{"compound": "freestanding (100)-oriented tetragonal HfO2 (P42/nmc) thin film with a thickness of 7 cation layers", "system": "orientation given in the axes of a 3.6 × 3.6 × 5.2 Å cell, both faces clean", "method": "r²SCAN+rVV10", "remark": "not checked against measurements", "spacing between cation layers 1 and 2 (counted from the surface, mean of both faces) [Å]": 1.255, "spacing between cation layers 2 and 3 (counted from the surface, mean of both faces) [Å]": 2.218, "spacing between cation layers 3 and 4 (counted from the surface, mean of both faces) [Å]": 1.675}
{"compound": "Pca2_1 ZrO2 (001) slab in vacuum (4 cation layers)", "system": "polarization along c, 1 F⁻ adsorbed on the positive surface and 1 O replaced by F on the negative surface per 27 Å² cell", "method": "r²SCAN+rVV10", "remark": "not checked against measurements", "spacing between cation layers 1 and 2 (counted from the polarization's positive face) [Å]": 2.403, "spacing between cation layers 2 and 3 (counted from the polarization's positive face) [Å]": 2.539, "spacing between cation layers 3 and 4 (counted from the polarization's positive face) [Å]": 2.503}